Simulation summary

According to PBEsol Born charges, the cell's unreacted Si-H bonds (5, held in place) around the step Si-H* + Hf(NEtMe)4 → Si-Hf(NEtMe)3* + HNEtMe on H-passivated Si(100)-2×1 surface made up of H–Si–Si–H dimers (cell area 1.2 nm²) (remark: not checked against measurements; the product may have lower forms; rough, from few k-points) has a summed infrared intensity of their stretches (after the step, field normal to the surface) of 46 km/mol.
At the PBEsol Born charges level, the cell's unreacted N-H bonds (11, held in place) around the step N-MoF5* + NH3 → N-MoF4(NH2)* + HF (earlier: MoF6 binds at N-H and loses F as HF; one surface proton had also moved) on β-Si3N4(0001) surface terminated with 6.0 NH2 and 6.0 NH per nm² (cell area 1.5 nm²) (remark: not checked against measurements; rough, from few k-points) shows a summed infrared intensity of their stretches (before the step, field normal to the surface) of 124 km/mol.
At the PBEsol Born charges level, the cell's unreacted Ge-H bonds (9, held in place) around the step SiH3* → SiH* + H2(g) (at two bonded surface atoms (Ge-SiH3 and Ge-H)) on otherwise hydrogen-covered germanium (110) face (cell area 1.4 nm²) (remark: not checked against measurements; rough, from few k-points) shows a summed infrared intensity of their stretches (before the step, field normal to the surface) of 115 km/mol.
According to PBEsol Born charges, the cell's unreacted O-H bonds (4, held in place) around the step O-H* + HfCp(NMe2)3 → O-Hf(C5H5)(NMe2)2* + HNMe2 on α-cristobalite SiO2(101) with 4.9 single silanols per nm² (1.6 nm² cell) (remark: not checked against measurements; the product may have lower forms; rough, from few k-points) has a summed infrared intensity of their stretches (after the step, field normal to the surface) of 14 km/mol.
According to PBEsol Born charges, the cell's unreacted Ge-H bonds (3, held in place) around the step Si-H* + HfCl4 → Si-HfCl3* + HCl on Si0.5Ge0.5(100)-(2×1), with one H on each dimer atom (1.2 nm² cell) (remark: not checked against measurements; one random arrangement of the alloy; rough, from few k-points) has a summed infrared intensity of their stretches (before the step, field normal to the surface) of 77 km/mol.
According to PBEsol Born charges, the cell's unreacted C-H bonds (7, held in place) around the step SiH4(g) → SiH3* + H* (at two bonded surface atoms (bare Si and bare C)) on otherwise hydrogen-covered (11-20) face of 4H-SiC (cell area 1.1 nm²) (remark: not checked against measurements; the product may have lower forms; rough, from few k-points) has a summed infrared intensity of their stretches (after the step, field normal to the surface) of 1 km/mol.
At the PBEsol Born charges level, the cell's unreacted O-H bonds (17, held in place) around the step O-H* + SiMe2(NMe2)2 → O-SiMe2(NMe2)* + HNMe2 on hydroxylated α-Al2O3(0001) (15.3 bridging OH/nm²) (cell area 1.4 nm²) (remark: not checked against measurements; the product may have lower forms; rough, from few k-points) shows a summed infrared intensity of their stretches (after the step, field normal to the surface) of 69 km/mol.